Computed values

## [Cr(SO₄)(OH)(H₂O)₄](aq), octahedral, quartet, ligand bound by 1 sulfuryl O; ligand, in any protonation state: sulfate
B3LYP-D4/C-PCM with no outer waters results
oxygen–hydrogen bond length for the most positive hydrogen: 0.973 Å
zero-point vibrational energy: 346.6 kJ mol⁻¹
CN_Cr: 6